Calculated properties

With ωB97M-V/SMD//B3LYP-D4, we obtain for the second transition state in the aqueous oxidation of the Si-Si bond of Si(OSiH3)2(SiH3)-SiH3 (a cluster model of silicon under its native oxide) by H2O2 (3 further explicit waters, etchant at 1 mol/L, multistep oxidation; at this point: Si-O forms, Si-Si breaks, O-O breaks and H transfer) a Si–Si(leaving group) Wiberg bond index of 0.65, an intrinsic atomic orbital partial charge on the central silicon atom of 1.22 e and an IAO charge on the leaving Si of 0.23 e.